Calculated properties

compound; system; method; remark; result
gas-phase reaction Ag(iPr-amd) + H2O → Ag(OH) + HiPr-amd; iPr-amd: N,N'-diisopropylacetamidinato; transition-state theory on PBE0-D3(BJ); "not checked against measurements; the saddle lies below the separated products; the reactants first form a complex; the barrier from the reactants' complex may be much higher"; log10(k_obs/s⁻¹) under pseudo-first-order conditions, 100 Pa co-reactant, 200 °C 2.3
gas-phase reaction RhCl(PF3)2 + H2 → RhH(PF3)2 + HCl; -; transition-state theory on ωB97M-V; "not checked against measurements; the saddle lies below the separated products; oxidative addition wasn't searched"; "log10(k_obs/s⁻¹) under pseudo-first-order conditions, 100 Pa co-reactant, 200 °C 0.1; log10(k_obs/s⁻¹) under pseudo-first-order conditions, 100 Pa co-reactant, 300 °C 1.6; log10(k_obs/s⁻¹) under pseudo-first-order conditions, 100 Pa co-reactant, 400 °C 2.6"
the gas-phase reaction Zr(OtBu)4 + H2O → Zr(OH)(OtBu)3 + tBuOH; -; transition-state theory on r²SCAN-D4//PBE0-D3(BJ); "not checked against measurements; the saddle lies below the separated products; the reactants first form a complex; the barrier from the reactants' complex may be much higher"; "log10(k_obs/s⁻¹) under pseudo-first-order conditions, 100 Pa co-reactant, 200 °C 2.1; log10(k_obs/s⁻¹) under pseudo-first-order conditions, 100 Pa co-reactant, 300 °C 1.8; log10(k_obs/s⁻¹) under pseudo-first-order conditions, 100 Pa co-reactant, 400 °C 1.6"
gas-phase reaction Mg(Me-amd)2 + H2O → Mg(OH)(Me-amd) + HMe-amd; Me-amd: N,N'-dimethylacetamidinato; transition-state theory on r²SCAN-D4//PBE0-D3(BJ); "not checked against measurements; the saddle lies below the separated products; the reactants first form a complex; the barrier from the reactants' complex may be much higher"; "log10(k_obs/s⁻¹) under pseudo-first-order conditions, 100 Pa co-reactant, 200 °C 4.3; log10(k_obs/s⁻¹) under pseudo-first-order conditions, 100 Pa co-reactant, 300 °C 5.3; log10(k_obs/s⁻¹) under pseudo-first-order conditions, 100 Pa co-reactant, 400 °C 6.0"
gas-phase reaction FeCp2 + H2O → FeCp(OH) + CpH; -; transition-state theory on CCSD(T)//PBE0-D3(BJ); "not checked against measurements; a large T1 diagnostic; the products need a change of spin; the barrier from the reactants' complex may be much higher"; log10(k_obs/s⁻¹) under pseudo-first-order conditions, 100 Pa co-reactant, 200 °C -24.3